DFT results

crystal  symmetry  system  theory  result
Fe4Co3Pd  I4/mmm  substitutional Ru impurity at the Co site (Ru_Co) (next to 4 Co and 8 Fe), substitution level 1/12  r²SCAN  density of states within about 0.4 eV of the Fermi energy 0.610 states/eV per atom; spin polarization near E_F -55.94 %; total magnetic moment per cell 71.81 Bohr magnetons; largest local magnetic moment (spin contribution) 3.186 Bohr magnetons
Nb8Au(110) surface  I4/mmm  20.5 Å thick film  HISS  work function φ 4.5 eV
ScTa6Nb2  Immm  -  r²SCAN  density of states within about 0.4 eV of the Fermi energy 1.319 states/eV per atom; excess enthalpy over a mechanical mixture of I4/mmm ScNb8 and I4/mmm ScTa8 7.217 meV per atom
chalcopyrite-type zinc silicon phosphide  -  substitutional Hg impurity at the Zn site (Hg_Zn), substitution level 1/10  r²SCAN  lattice parameter a 5.402 Å; c-axis lattice parameter 10.49 Å; mean dopant-site bond length (CN = 4) 2.505 Å; change in average atomic volume 1.139 %